Computed values

initially bare Cu(111), then modified (added O: 4.6 per nm²), recoil ejection of Cu from the surface, kick along the outward normal to the Cu atom, which has 9 Cu-Cu and 1 Cu-O bonds to the surface and lies 1.10 Å below the highest atom, 0.66 nm² cell at 0 K / r²SCAN / mean length of its Cu–Cu bonds with the surface prior to the kick: 2.53 Å / d(Cu–O) for the bond to the surface before the kick: 1.86 Å / net atomic charge from Bader analysis of the Cu atom about to be kicked: 0.27 e / pre-recoil average Bader net charge of the copper atoms bonded to it: 0.14 e / pre-recoil average Bader net charge of the oxygen atoms bonded to it: -0.94 e